Computed values

At the r2SCAN meta-GGA level, LaRuSi (P4/nmm) shows a ΔE for La(s) release of 0.36 eV per La atom. At the r2SCAN meta-GGA level, La3RuSi3 (C2/m) (remark: the crystal is unstable) shows a ΔE for La(s) release of -0.14 eV per La atom.